| compound | space group | functional | result |
|---|---|---|---|
| monoclinic Ac(CN2)F | P21/m | DFT-r2SCAN | field gradient Vzz (Ac) 28.4 ×10²¹ V/m²; field gradient's asymmetry (Ac) 0.05; field gradient Vzz (C) -4.13 ×10²¹ V/m²; field gradient's asymmetry (C) 0.01; field gradient Vzz (F) -1.96 ×10²¹ V/m²; field gradient's asymmetry (F) 0.70 |
| LaMg2Cu2 | I4/mmm | DFT-r2SCAN | electrons per atom (filled shells, La 5d) 2.5; band centre from the Fermi level (filled shells, La 5d) -1.91 eV; electrons per atom (filled shells, La 4f) 0.2; band centre from the Fermi level (filled shells, La 4f) -1.54 eV; electrons per atom (filled shells, Cu 3d) 9.8; band centre from the Fermi level (filled shells, Cu 3d) -3.13 eV |
| monoclinic CePuBr6 | C2/m | r2SCAN+rVV10 | effective density of valence states at 300 K 2.9e+21 per cm³; distance to the next valence band of its spin 0.33 eV; distance to the valence top of the other spin 1.93 eV |
| monoclinic AlBr3 | P21/c | DFT-HSE06 | computed band gap 5.21 eV |
| Ac2MgFeO6 | C2/m | r2SCAN+U | electron density of states mass 1.0 m_e; effective density of conduction states at 300 K 2.7e+19 per cm³; distance to the conduction bottom of the other spin 1.38 eV; hole mass 2.3 m_e; hole density of states mass 1.6 m_e; effective density of valence states at 300 K 5.2e+19 per cm³ |
| orthorhombic CsRb2SrBr5 | Immm | r2SCAN+rVV10 | electron density of states mass 0.41 m_e; effective density of conduction states at 300 K 6.6e+18 per cm³; distance to the next conduction band 1.14 eV; hole mass 2.0 m_e; hole density of states mass 9.0 m_e; effective density of valence states at 300 K 6.7e+20 per cm³ |
| tetragonal Nb2CoPt | P4/mmm | DFT-r2SCAN | permittivity at 633 nm (ε1) -4.1; permittivity at 633 nm (ε2) 25 |
| rhombohedral LaNd3Al4O12 | R32 | DFT-r2SCAN | hole mass (in the ab plane) 2.0 m_e; hole mass (along c) 1.8 m_e |